{"formula": "hexagonal PuH₃", "sg": "No. 194", "case": "carbon on the hydrogen site (9-fold site), dopant: C, 16.7%", "xc": "PBEsol+SOC", "remark": "not the ground state", "density of states within about 0.4 eV of the Fermi level [states/eV per atom]": 1.017, "net spin moment of the cell [μB]": 7.718, "largest spin moment on one atom [μB]": 3.889, "largest orbital moment on one atom, in size [μB]": 2.314}
{"formula": "tetragonal CrRh₂Sn", "sg": "No. 139", "case": "indium on the tin site, 1 in every 8 substituted", "xc": "rMS-RPBEl", "density of states within about 0.4 eV of the Fermi level [states/eV per atom]": 0.435, "net spin moment of the cell [μB]": 0.096, "largest spin moment on one atom [μB]": 2.923}
{"formula": "hexagonal Zr₃Ta₂Ge₃", "sg": "No. 193", "case": "manganese on the zirconium site, 1 in every 12 substituted", "xc": "DFT-r2SCAN", "density of states within about 0.4 eV of the Fermi level [states/eV per atom]": 0.488, "spin polarisation near the Fermi level [%]": 1.09, "net spin moment of the cell [μB]": 4.732, "largest spin moment on one atom [μB]": 4.060}
{"formula": "cubic TaRhCu₄", "sg": "No. 216", "case": "iron on the rhodium site, 1 in every 4 substituted", "xc": "DFT-HSE06", "density of states within about 0.4 eV of the Fermi level [states/eV per atom]": 0.324, "spin polarisation near the Fermi level [%]": -15.67, "net spin moment of the cell [μB]": 1.372, "largest spin moment on one atom [μB]": 3.117}
{"formula": "orthorhombic Pt₂GeSi", "sg": "No. 51", "xc": "optB88-vdW", "density of states within about 0.4 eV of the Fermi level [states/eV per atom]": 0.219}
{"formula": "trigonal MgYAlGe₂", "sg": "No. 156", "case": "copper on the germanium site (next to 1 Al, 3 Mg and 3 Y), 1 in every 12 substituted", "xc": "DFT-PBEsol", "density of states within about 0.4 eV of the Fermi level [states/eV per atom]": 0.280}
{"formula": "RuCo3Ge3Si", "sg": "R3", "case": "neutral Ge-on-Ru antisite, 32-atom cell", "xc": "DFT (LDA)", "density of states within about 0.4 eV of the Fermi level [states/eV per atom]": 0.493, "net spin moment of the cell [μB]": 0.001, "largest spin moment on one atom [μB]": 0.001}
{"formula": "Y2ScCu3", "sg": "P4/mmm", "case": "neutral Sc vacancy, 24-atom cell", "xc": "OFR2", "density of states within about 0.4 eV of the Fermi level [states/eV per atom]": 0.750}